Ag2O(SO4)2 (I41md) / hybrid DFT (HSE06) / calculated E$_g$^dir 2.14 eV
(NH4)6Tl3Mg8RuF27 (P1) / hybrid DFT (HSE06) / calculated E$_g$^dir 4.22 eV / calculated SOC-corrected band gap 4.05 eV / decomposition energy (negative if stable) 41 meV per atom
In4Se5S (I-4m2) / hybrid DFT (HSE06) / calculated E$_g$^dir 1.30 eV
Ba$_3$Si$_6$O$_{12}$N$_2$ (R$\bar{3}$) / hybrid DFT (HSE06) / calculated E$_g$^dir 6.62 eV
Zn$_2$MgS$_3$ (Cmc2$_1$) / hybrid DFT (HSE06) / calculated E$_g$^dir 3.83 eV
Cd$_3$Bi$_2$I$_{12}$ (P$\bar{3}$1m) / hybrid DFT (HSE06) / calculated E$_g$^dir 3.27 eV
parawollastonite (CaSiO$_3$) / hybrid DFT (HSE06) / calculated E$_g$^dir 6.73 eV
PtBr$_2$F$_2$ (C2/c) / hybrid DFT (HSE06) / calculated E$_g$^dir 2.81 eV / calculated SOC-corrected band gap 2.71 eV
BiSbTe$_3$ (P2/m) / hybrid DFT (HSE06) / calculated E$_g$^dir 0.48 eV / calculated SOC-corrected band gap 0.16 eV
Zr$_2$N$_2$Po (C2/c) / DFT (r2SCAN) / calculated E$_g$^dir 0.65 eV
Mg$_4$Si$_7$O$_{18}$ (Cccm) / hybrid DFT (HSE06) / calculated E$_g$^dir 5.63 eV
NiTa2O6 (P42/mnm) / hybrid DFT (HSE06) / calculated E$_g$^dir 4.52 eV / density 8.43 g/cm3 / decomposition energy (negative if stable) -35 meV per atom
Cs$_{10}$Si$_4$Te$_2$Se (Cm) / r²SCAN+rVV10 / calculated E$_g$^dir 1.67 eV
La$_2$SeS$_2$ (Pnma) / HSE06+D3 / calculated E$_g$^dir 1.32 eV / density 5.65 g/cm3
Ca2YMg2Ge2O8(AsO4) (I41/acd) / hybrid DFT (HSE06) / calculated E$_g$^dir 5.04 eV
NbO(AsO4) (Cc) / hybrid DFT (HSE06) / calculated E$_g$^dir 5.06 eV
Cr$_2$Mg$_3$O$_9$ (Cmcm) / hybrid DFT (HSE06) / calculated E$_g$^dir 4.04 eV
anhydrite (CaSO$_4$) / hybrid DFT (HSE06) / calculated E$_g$^dir 8.70 eV
Zn$_3$BaS$_4$ (P3$_1$21) / hybrid DFT (HSE06) / calculated E$_g$^dir 3.21 eV / calculated SOC-corrected band gap 3.19 eV
LiBiO$_4$H$_2$ (Pm) / hybrid DFT (HSE06) / calculated E$_g$^dir 2.64 eV
PtRbCs$_5$Te$_2$ (Pm) / hybrid DFT (HSE06) / calculated E$_g$^dir 2.84 eV
Ca$_2$PdSnS$_6$O$_{24}$ (R3) / r²SCANh / calculated E$_g$^dir 2.64 eV / calculated SOC-corrected band gap 2.57 eV / density 3.06 g/cm3 / decomposition energy (negative if stable) 14 meV per atom
orthorhombic LiTiO$_5$P / r²SCAN+U / calculated E$_g$^dir 3.85 eV
Sn$_3$Na$_2$ON$_2$ (Cm) / hybrid DFT (HSE06) / calculated E$_g$^dir 1.92 eV